Computed values

ordered HfS₀.₅Se₁.₅ (space group P2₁/m, monoclinic), sheet, 1-layer slab by HSE06+D3(BJ) -> E_vac − E_CBM 4.79 eV
scandium tantalum oxide (ScTaO₄) (space group Pnc2, orthorhombic) by r2SCAN meta-GGA -> median photon energy of the optical transitions 7.994 eV
lanthanum aluminum silicide (LaAlSi₂) (space group P3̄m1, trigonal), (112̄0) face, slab thickness = 8.3 Å by HSE06 hybrid DFT (remark: doubtful: it includes the strain energy of another functional's geometry) -> surface energy γ 0.96 J m⁻²
RuAsTe (space group P1̄, triclinic), antimony at the arsenic position, site fraction 1/12 by r2SCAN meta-GGA -> unit-cell parameter a 6.351 Å, lattice constant b 6.419 Å, unit-cell parameter c 6.467 Å, avg. dopant–NN distance (4 neighbors) 2.607 Å, volume change per atom 1.094 %